First-principles data

Crystal & System & Functional & Bond length N-Cu (at the defect) [Å] \\
\hline
zinc monoxide & copper atom occupying a zinc lattice site adjacent to a nitrogen atom occupying an oxygen lattice site, q = 0, point group Cs & RPBE at r2SCAN's lattice & 1.842 \\